First-principles data

r²SCAN predicts that a vacancy of Te next to interstitial H in ZnTe in F-43m (charge +1, C2v symmetry) has a mean bond length d_H–Zn from the defect H to its 2 nearest Zn atoms (64-atom host supercell, 1×1×1 k-mesh) of 1.791 angstrom and a net integrated spin magnetization of 0 μB.